crystal  space group  functional  remark  highest optical phonon frequency at Γ [cm-1]
LaYGe3  Cmcm  DFT (PBEsol)  without LO-TO splitting  220
Ru4Ni  Immm  SevenNet-0 (machine-learned potential)  without LO-TO splitting  256
Sc3Te4  C2/m  DFT (PBEsol)  without LO-TO splitting  269
La4InGa3  R-3m  DFT (PBEsol)  without LO-TO splitting  149
MgLa3Zn4  R-3m  PET-OMat-S (machine-learned potential)  without LO-TO splitting  166
V5Cr4  I4/mmm  MACE-MPA-0 (machine-learned potential)  without LO-TO splitting  314
Ni3GeSe4  I-42m  MACE-MPA-0 (machine-learned potential)  without LO-TO splitting  235
Zr4Zn2S  C2/m  PET-OMat-S (machine-learned potential)  without LO-TO splitting  392
Ag2HgSiS3Se  Cm  DFT (PBEsol)  without LO-TO splitting  492
LaAu2In  P63/mmc  DFT (PBEsol)  without LO-TO splitting  130
Sc4PdCu2Ga  R-3m  DFT (PBEsol)  without LO-TO splitting  239
Ta2NbO6  P42/mnm  MACE-MPA-0 (machine-learned potential)  without LO-TO splitting  685
Sr2MgAg  P4/mmm  PET-OMat-S (machine-learned potential)  without LO-TO splitting  158
Tl2ZnSnSe4  I-42m  DFT (PBEsol)  without LO-TO splitting  243
Na2LiPSe4  I-4  PET-OMAD-S+D3(BJ) (machine-learned potential)  without LO-TO splitting  429
CsNaHgF6  P312  DFT (PBEsol)  without LO-TO splitting  441